Calculated properties

marcasite-type ruthenium diarsenide (ε_biax = +2.4% in the (001) plane, all other strains zero) was studied in MACE-MPA-0 (machine-learned potential), where its lowest zone-center optical phonon frequency (negative if imaginary) equals 112.0 cm^-1.

Cl12Cs3Pt2Rb (P-4m2) (strained +4.5% in shear between [001] and [100]) was studied in GGA-PBE, where its lowest zone-center optical phonon frequency (negative if imaginary) equals 29.66 cm^-1, its mean electronic dielectric constant ε∞ equals 2.947 and its orientationally averaged refractive index in the long-wavelength limit equals 1.717.

Within r2SCAN meta-GGA, AlInPSb (Pmm2) is found to have a lowest zone-center optical phonon frequency (negative if imaginary) of 69.63 cm^-1.

β-H2NiO2 (pressurized to 2 GPa) was studied in r²SCAN+rVV10, where its lowest zone-center optical phonon frequency (negative if imaginary) equals 343.4 cm^-1.

hafnium titanate (HfTiO4) (I-4m2) ((001) biaxial strain, ε = -1.6%) was studied in MACE-MPA-0 (machine-learned potential), where its lowest zone-center optical phonon frequency (negative if imaginary) equals -89.68 cm^-1.

CoLi2MnP2 (P-4m2) ((001) biaxial strain, ε = +1%) was studied in MACE-MPA-0 (machine-learned potential), where its lowest zone-center optical phonon frequency (negative if imaginary) equals 176.1 cm^-1.

Mn2CoO3 (P-3m1) was studied in SevenNet-0 (machine-learned potential), where its lowest zone-center optical phonon frequency (negative if imaginary) equals 60.89 cm^-1.

Within MACE-MPA-0 (machine-learned potential), AuBi4 (P4/nbm) is found to have a lowest zone-center optical phonon frequency (negative if imaginary) of 12.27 cm^-1.